Calculated properties

formula & functional & remark & activation enthalpy at 298 K (one step) [kJ/mol] \\
\hline
the gas-phase reaction SbH2Me → SbH + CH4 & r2SCAN-D4//PBE0-D3(BJ) & not checked against measurements; the products need a change of spin & 176.6 \\